At the DFT (r2SCAN) level, Fe2HfO4 [I41/a] shows a G of 59 GPa and a Young's modulus (Y) of 161 GPa.
At the r²SCAN+U level, MnFeO3(OH) [Pm] shows a G of 114 GPa and a Young's modulus (Y) of 283 GPa.
At the DFT (r2SCAN) level, Tl2CdGeTe4 [I-42m] shows a G of 11 GPa and a Young's modulus (Y) of 29 GPa.
According to DFT (r2SCAN), Li4GeO4 [Cmcm] has a G of 53.8 GPa and a Young's modulus (Y) of 135 GPa.